DFT results

non-crystalline In-Ga oxide of metal composition In:Ga = 1:1, O atom (bonded to 2 In and 1 Ga; 3.17 Å from the defect) at an O vacancy holding one H (charge +1; as H on metal; the missing O was bonded to 1 In and 2 Ga; nearest metals Ga at 1.6 Å, In at 2.2 Å, Ga at 2.8 Å, In at 3.4 Å and Ga at 3.6 Å) / DFT (r2SCAN) (remark: not checked against measurements; a learned potential made the glass; includes a lasting rearrangement of the glass; without the cell's charged background, about 0.2 eV higher per unit of positive charge; with the core hole its sign may differ) / initial-state contribution to the O 1s binding energy shift from the average over O atoms in the defect-free film 0.46 eV / O 1s binding energy shift without final-state effects, relative to the same atom in the absence of the defect 0.22 eV